Simulation summary

With rMS-RPBEl, we obtain for a Ru_Ir center in Ir2TaZr (space group P4/mmm) (1 in 16) (remark: doubtful: it includes the strain energy of another functional's geometry) a substitution energy E_sub of 0.49 eV. With PBEsol, we obtain for a CuScOS(11-20) slab (space group R-3m) (7.2 Å film) a conduction band minimum below the vacuum level of 3.87 eV. With PET-OMAD-S (machine-learned potential), we obtain for Ag3Au5Sn (space group Imm2) a formation energy from the elements of -0.05 eV/atom. Calculations on an IrFe7(100) slab (space group I4/mmm) (8.0 Å film) with r2SCAN (remark: doubtful) yield a spin polarization near EF of -70.60 %. With PBEsol+DMFT, we obtain for a CoIr3Ru3(11-20) slab (space group R3m) (4.0 Å film) a computed energy band gap of 0.00 eV. Calculations on a neutral V_Te center (next to 4 Cd) in Hg2Cd3Se2Te3 (space group Cm) (30-atom cell) with r2SCAN yield an average outward breathing displacement of the defect's nearest neighbours of -0.326 Å and a maximum change in position of a host atom of 1.485 Å. With PBEsol, we obtain for a neutral Pd_Ni center in a sheet of NiPdTaTe3 (36-atom cell) a geometric thickness (center to center of the outermost atoms) of 4.079 Å, an average outward breathing displacement of the defect's nearest neighbours of 0.070 Å and a maximum change in position of a host atom of 0.233 Å. Calculations on the (11-20) surface of KScS2 (space group R-3m) (9.5 Å film) with PBEsol yield a computed lowest direct bandgap of 1.582 eV. With PBEsol, we obtain for a BiNb5(100) slab (space group Cmmm) (9.2 Å film) a specific surface energy of 1.89 J m-2. With r2SCAN, we obtain for Ti substituting for Y in ThSi2-type YSi2 (space group I41/amd) (1 in 10) a substitution energy E_sub of 2.07 eV. With HSE06, we obtain for TiZnCu2S4 (space group Pmn21) a volume per atom of 19.2 Å³ per atom. Calculations on the (010) surface of Mg2ZnO3 (space group Ama2) (11.9 Å film) with r2SCAN+D3(BJ)-ATM yield a conduction band minimum below the vacuum level of 3.23 eV. With r2SCAN+rVV10, we obtain for the (010) surface of TaNiGe (space group Pnma) (7.5 Å film) a computed energy band gap of 0.00 eV. Calculations on the (100) surface of SrMg4Ga2 (space group Cmmm) (4.5 Å film) with HISS (remark: doubtful) yield a mean density of states in a window of roughly ±0.2 eV centred on EF of 0.468 states/eV per atom. Calculations on ZnAu2Sc (space group Fm-3m) with PBEsol yield a mean density of states in a window of roughly ±0.2 eV centred on EF of 0.481 states/eV per atom and a mean carrier speed at the Fermi energy of 7.368 10⁵ m/s. With r2SCAN+rVV10, we obtain for Pb substituting for Sn in Ba3Sn2O7 (space group I4/mmm) (1 in 4) a computed widest gap in the density of states around EF of 1.812 eV and a computed E_gap (HOMO-LUMO) of 1.812 eV. With HSE06, we obtain for Pb3TeO4I2 (space group Amm2) a lattice parameter a of 5.712 Å, a b lattice parameter of 5.732 Å, a unit-cell edge length c of 13.91 Å, a density ρ of 7.779 g/cc, a mean nearest-neighbour (NN) spacing of 2.449 Å and a min. internuclear distance of 1.999 Å. In experiments on Pb3TeO4I2 (tetragonal), the density is 7.73 g/cm³ (powder, X-ray density). With HSE06, we obtain for GaCd2LiSe4 (space group I-42m) a computed energy band gap of 2.39 eV. With PBEsol, we obtain for a neutral Rh_Y center in Rh3Y2Si (space group P63/mmc) (36-atom cell) a mean density of states in a window of roughly ±0.4 eV centred on EF of 0.582 states/eV per atom. Calculations on RuSn2HfBa4O12 (space group R-3m) with MACE-MPA-0 (machine-learned potential) yield a formation energy from the elements of -2.51 eV/atom. Calculations on a CdPb4STe4(11-20) slab (space group R-3m) (8.8 Å film) with PBEsol yield an ionization potential (IP) of 4.79 eV. Calculations on Pb3SnSe2Te2 (space group Fmm2) with r2SCAN yield a computed energy band gap of 0.28 eV. Calculations on the (100) surface of Co7Cu (space group Imm2) (3.7 Å film) with r2SCAN yield a mean density of states in a window of roughly ±0.2 eV centred on EF of 0.787 states/eV per atom and a maximum atom-resolved spin moment of 2.142 Bohr magnetons. With r2SCAN, we obtain for a Ti_Zn center in ZnTe (space group P6422) (1 in 12) a lattice parameter a of 4.301 Å, a unit-cell edge length c of 9.797 Å, an average distance from the dopant site to its 4 nearest neighbors of 2.794 Å and a per-atom volume change ΔV/V0 of 1.250 %.